Computed values

Measurements on unstrained BaTiSe3 (2H-BaNiO3 type, P63/mmc) find a = 7.054, c = 6.033 Å. DFT (r2SCAN) predicts that BaNiO3-type barium titanium selenide (+1% uniaxial strain along [0001]) has an a of 7.072 Å, a unit-cell edge length c of 6.116 Å, a theoretical density of 5.292 g/cm3, an average nearest-neighbor distance of 2.757 Å, a smallest first-neighbour distance of barium of 3.536 Å and a maximum first-shell bond length around barium of 3.669 Å. DFT (LDA) gives Nb5MoSi2 (P-4m2) an electronic density of states near the Fermi level (within about 0.2 eV) of 0.983 states/eV per atom. hybrid DFT (HSE06) predicts that Y4S3O4 (Amm2) (at 4.5 GPa) has a theoretical minimum vertical band gap of 3.280 eV. r2SCAN+D3(BJ)-ATM gives Y3ScO6 (R3) (+1.6% uniaxial strain along [0001], other dimensions held) (remark: doubtful) an electron effective mass m* of 1.74 mₑ. rMS-RPBEl predicts that Cu2TiF6 (P-31m) has a ΔEf of -2.08 eV/atom. rVV10 gives C5FeSe5 (C2/c) (+2% biaxial strain in the (100) plane) a hole conductivity effective mass (directional harmonic mean) of 1.138 mₑ, an elastic strain energy of 0.868 meV atom⁻¹ and a half-trace of the in-plane stress tensor (compression negative) of 0.280 GPa. hybrid DFT (HSE06) gives ordered MgTe0.2Se0.8 (Immm) (+1% biaxial strain in the (100) plane) an a of 3.901 Å, a lattice parameter b of 5.622 Å, a unit-cell edge length c of 19.85 Å, a theoretical density of 4.311 g/cm3, an average nearest-neighbor distance of 2.727 Å and a smallest first-neighbour distance of selenium of 2.697 Å. EV93 predicts that W2P3 (C2/m) has a theoretical electronic band gap of 0.00 eV. hybrid DFT (HSE06) gives SnHg5S3TeSe2 (Cm) (on the lattice of SnPb5S3TeSe2) a theoretical minimum vertical band gap of 0.735 eV. SevenNet-0 (machine-learned potential) gives Y2Zr2S7 (Fd-3m) (remark: without LO-TO splitting) a highest Γ-point phonon frequency of 366 cm⁻¹. DFT (r2SCAN) predicts that ordered Ga0.625Al0.375N (R3m) has a theoretical electronic band gap of 2.59 eV. LAK predicts that Cr2Co (Fd-3m) (remark: doubtful: it includes the strain energy of another functional's geometry) has a ΔEf of 0.92 eV/atom.